Simulation summary

Q: What does GGA-PBEsol give for MgTa2O6 [P42/mnm] (at 4 GPa)?
A: The volume change is -2.006 %.

Q: What does GGA-PBEsol give for WReO6 [P4/mmm] (at 6 GPa)?
A: The volume change is -2.218 %.

Q: What does GGA-PBE give for TaVS5 [I4mm] (at 1 GPa)?
A: The volume change is -1.896 %.

Q: What does r2SCAN meta-GGA give for Nb4TiCN4 [R3m] (at 2.5 GPa)?
A: The volume change is -0.799 %.

Task: estimate the r2SCAN meta-GGA result for Ir2AgCuAl12 [P3m1] (at 15 GPa).
Answer: volume change -11.31 %

Q: What does PBE+D3(BJ) give for SnSbCl [P3m1] (at 6 GPa)?
A: The volume change is -13.03 %.

Task: estimate the GGA-PBE result for Mn2PBr [R3m] (at 2 GPa) (remark: not the ground state).
Answer: volume change -21.72 %

Task: estimate the GGA-PBE result for KTaO2S [P4/mmm] (at 10 GPa).
Answer: volume change -6.276 %

Q: What does GGA-PBE give for FeCoNi [I4mm] (at 12 GPa)?
A: The volume change is -5.492 %.

Task: estimate the GGA-PBEsol result for In2NBr [R3m] (at 4 GPa).
Answer: volume change -10.32 %

Task: estimate the GGA-PBEsol result for hexagonal WO3 [P6/mmm] (at 5 GPa).
Answer: volume change -2.554 %

Q: What does DFT-LDA give for Au2HgSn [P-6m2] (at 2 GPa)?
A: The volume change is -1.910 %.